{"compound": "the reaction CCCHCHCC* → CCHCHCC* + C* on Mo(110)", "method": "optB88-vdW//rev-vdW-DF2", "remark": "the same calculation in rev-vdW-DF2 missed its lab check", "forward activation barrier from the adsorbed reactant [eV]": 1.14}
{"compound": "Ru(CH3)(CO)* → Ru(CH3)* + CO* on Ru(0001)", "method": "rev-vdW-DF2", "remark": "this method missed its lab check", "forward activation barrier from the adsorbed reactant [eV]": 0.30}